Compound, Space group, System, Method, Remark, Result
GaAs, F-43m, "in uniaxial strain normal to (100), lateral lattice held", r2SCAN, -, distance between the Ga-As neighbours that the load stretches most (at 15% tensile strain) 2.584 Å; distance between the Ga-As neighbours that the load stretches most (at 18% tensile strain) 2.611 Å; distance between the Ga-As neighbours that the load stretches most (at 21% tensile strain) 2.638 Å; distance between the Ga-As neighbours that the load stretches most (at 24% tensile strain) 2.666 Å; distance between the Ga-As neighbours that the load stretches most (at 27% tensile strain) 2.694 Å; distance between the Ga-As neighbours that the load stretches most (at 30% tensile strain) 2.723 Å
"oxygen vacancy in amorphous mixed Ga–Zn oxide, metal ratio Ga:Zn = 1:2", -, "EF at the CBM, referenced to ½O2", HISS, a learned potential made the glass; not checked against measurements, standard deviation over samples of the formation energy at the most stable site (charge +2) 0.40 eV; standard deviation over samples of the formation energy at the most stable site (charge 0) 0.17 eV
"otherwise hydrogen-covered, 2×1-reconstructed (001) surface of silicon", -, "reaction Ga(C2H5)2* → GaH(C2H5)* + C2H4(g) (β-hydride elimination; the group's β H atom goes to the Ga atom that bore the alkyl) at the two atoms of one dimer (Si-Ga(C2H5)2 and Si-H), lateral cell size 2.36 nm²", r2SCAN+rVV10, not checked against measurements, reaction energy (to the separated products) 1.48 eV
wurtzite GaN with In on 33.3% of the cation sites, -, "(0001) film at -1% biaxial strain, one quasi-random Ga32In16N48 cell, uniform polarization reversal through the layered hexagonal structure", HSE06 on r2SCAN+rVV10 geometries, -, calculated band gap (at the transition state) 2.47 eV
a-In–Ga–Zn–O with cation ratio In:Ga:Zn = 4:2:3, -, "Ga atom (bonded to 4 O at 1.83 to 1.88 Å), sample 2, generated by quenching, no defect introduced", r2SCAN with semicore states, such values missed their lab check; a learned potential made the glass, quadrupole coupling C_Q of ⁷¹Ga 7.0 MHz
elementary step TaCl5* + AlI2* → TaCl4* + AlClI2* on Al-terminated Al3Ta(110), -, -, optB88-vdW//rev-vdW-DF2, this method puts whole depositions too far uphill; the program warned about an electronic state, reaction energy (each species adsorbed separately) -1.34 eV
baddeleyite-type hafnium(IV) oxide, -, "W_Hf, μ_tot(q = +1) = 1 μB, μ_tot(q = 0) = 2 μB", HSE06, the host also self-traps holes; such energies were too low in their lab check, vertical emission energy if radiative (hole capture at charge 0) 2.51 eV; vertical photoionization energy (hole release from charge +1) 4.48 eV
electron-induced heterolytic cleavage GaH(PH3) → Ga(PH3)⁺ + H⁻ in the gas phase, -, -, ωB97M-V//ωB97X-D3(BJ), not checked against measurements, thermochemical threshold energy at 0 K 7.37 eV